formula, space group, case, theory, remark, work function φ [eV], measured
hcp Au, P63/mmc, "(11-20) surface, 7.1 Å film", r²SCAN, doubtful, 5.0, "Au (phase not stated): work function 5.2 eV (high vacuum, free of Hg or oil contamination)"
In1 Pt1 Rh1 Sc1, #119, "(100) slab, d_slab = 6.4 Å", r2SCAN+D3(BJ)-ATM, -, 4.0, -
AuInBi, P63mc, "(11-20) surface, 9.0 Å film", LDA, -, 4.1, -
Al5 Ta4, #139, "(100) slab, d_slab = 8.8 Å", PBEsol, -, 4.0, -
Al1 Ir1 Li1 Ta1, #216, "(110) slab, d_slab = 6.5 Å", PBEsol, -, 3.9, -
Zr4SnPN2, P-6m2, "(11-20) surface, 6.7 Å film", HSE12s, -, 3.4, -
Mo2 Nb3 W2, #166, "(101̄1) slab, d_slab = 11.5 Å", HSE06, -, 4.1, -
Au3 Sb2, #166, "(112̄0) slab, d_slab = 5.9 Å", r²SCAN, -, 4.5, -